clean Co(0001), reaction Cu(acac)2 → Cu(acac)* + acac* (dissociative adsorption), 0.84 nm² supercell by r2SCAN+rVV10 (remark: crowded by its periodic images; the saddle covers only a later part of the step) → transition-state interatomic distance of the Cu–O bond broken in the reaction, smaller of two values 2.18 Å, transition-state interatomic distance of the Cu–O bond broken in the reaction, larger of two values 2.33 Å, ν_i(TS), lower bound 33 cm⁻¹